Simulation summary

Task: estimate the r2SCAN+rVV10//rev-vdW-DF2 result for gaseous Ta4Cl16F4 in the saturated vapor over solid Ta4Cl16F4 (molecular crystal, space group I4̄, Z = 1 in the primitive cell) (remark: the same calculation in rev-vdW-DF2 missed its lab check on differences between like compounds; melting and decomposition are ignored).
Answer: mol. frac. at temp. where VP is 1 Torr 0.00086

Task: estimate the r2SCAN+rVV10//rev-vdW-DF2 result for gaseous Al2(NiPr2)2H4 in the saturated vapor over solid Al2(NiPr2)2H4 (molecular crystal in the C2/c structure, primitive cell of 2 formula units) (remark: the same calculation in rev-vdW-DF2 missed its lab check on differences between like compounds; melting and decomposition are ignored; a very soft mode may overstate the entropy and pressure).
Answer: mol. frac. at temp. where VP is 1 Torr 1

Q: What does rev-vdW-DF2 give for gaseous Sn2F4 in the saturated vapor over solid Sn2F4 (molecules joined by long bonds, space group C2/c, 4 formula units per primitive cell) (remark: this method missed its lab check on differences between like compounds; melting and decomposition are ignored; this functional's sublimation energies depend on the pseudopotentials)?
A: The mol. frac. at temp. where VP is 1 Torr is 0.53.

Q: What does PBE0-D4//rev-vdW-DF2 give for gaseous Al2(NEt2)2H4 in the saturated vapor over solid Al2(NEt2)2H4 (molecular crystal in the P21/c structure, primitive cell of 2 formula units) (remark: the same calculation in rev-vdW-DF2 missed its lab check on differences between like compounds; melting and decomposition are ignored; this method overstates metal-organics' vapor pressures, on average over tenfold; a very soft mode may overstate the entropy and pressure)?
A: The mol. frac. at temp. where VP is 1 Torr is 1.

Task: estimate the PBE0-D4//rev-vdW-DF2 result for gaseous NbF5 in the saturated vapor over solid Nb4F20 (molecular crystal, space group C2/m, Z = 1 in the primitive cell) (remark: the same calculation in rev-vdW-DF2 missed its lab check on differences between like compounds; melting and decomposition are ignored).
Answer: mol. frac. at temp. where VP is 1 Torr 0.0044

Task: estimate the rev-vdW-DF2 result for gaseous In2(C6H12NO)2(Me)4 in the saturated vapor over solid In2(C6H12NO)2(Me)4 (C6H12NO has SMILES CC([O-])=NC(C)(C)C) (molecular crystal, space group P-1, hypothetical packing copied from the Al analogue) (remark: this method missed its lab check on differences between like compounds; melting and decomposition are ignored; this method overstates metal-organics' vapor pressures, on average over tenfold; this functional's sublimation energies depend on the pseudopotentials).
Answer: mol. frac. at temp. where VP is 1 Torr 0.083

Q: What does PBE0-D4//rev-vdW-DF2 give for gaseous In2Br6 in the saturated vapor over solid InBr3 (structure: layered, space group: C2/m, formula units per primitive cell: 2) (remark: the same calculation in rev-vdW-DF2 missed its lab check on differences between like compounds; melting and decomposition are ignored; the volume may be wrong, to judge by measurements)?
A: The mol. frac. at temp. where VP is 1 Torr is 0.36.

Task: estimate the rev-vdW-DF2 result for gaseous ZnC10H23NO in the saturated vapor over solid Zn2(C8H18NO)2(Et)2 (C8H18NO has SMILES CC(CC(C)(C)[O-])N(C)C) (molecular crystal, space group P1̄, Z = 1 in the primitive cell) (remark: this method missed its lab check on differences between like compounds; melting and decomposition are ignored; this method overstates metal-organics' vapor pressures, on average over tenfold; this functional's sublimation energies depend on the pseudopotentials).
Answer: mol. frac. at temp. where VP is 1 Torr 0.051

Task: estimate the PBE0-D4//rev-vdW-DF2 result for gaseous BiI3 in the saturated vapor over solid BiI3 (layered structure, space group R-3, 2 formula units per primitive cell) (remark: the same calculation in rev-vdW-DF2 missed its lab check on differences between like compounds; melting and decomposition are ignored).
Answer: mol. frac. at temp. where VP is 1 Torr 1

Q: What does PBE0-D4//rev-vdW-DF2 give for gaseous Cu2(iPr-amd)2 in the saturated vapor over solid Cu2(iPr-amd)2 (molecular crystal, space group C2/c, 4 formula units per primitive cell) (remark: the same calculation in rev-vdW-DF2 missed its lab check on differences between like compounds; melting and decomposition are ignored; this method overstates metal-organics' vapor pressures, on average over tenfold; a very soft mode may overstate the entropy and pressure)?
A: The mol. frac. at temp. where VP is 1 Torr is 1.

Task: estimate the PBE0-D4//rev-vdW-DF2 result for gaseous NbCl4F in the saturated vapor over solid Nb4Cl16F4 (molecular crystal, space group P1̄, Z = 1 in the primitive cell) (remark: the same calculation in rev-vdW-DF2 missed its lab check on differences between like compounds; melting and decomposition are ignored).
Answer: mol. frac. at temp. where VP is 1 Torr 1

Task: estimate the rev-vdW-DF2 result for gaseous Li8(OtBu)8 in the saturated vapor over solid Li8(OtBu)8 (molecular crystal, space group I-4, 1 formula unit per primitive cell) (remark: this method missed its lab check on differences between like compounds; melting and decomposition are ignored; this method overstates metal-organics' vapor pressures, on average over tenfold; the crystal's structure is less sure, from a coarse mesh; this functional's sublimation energies depend on the pseudopotentials).
Answer: mol. frac. at temp. where VP is 1 Torr 1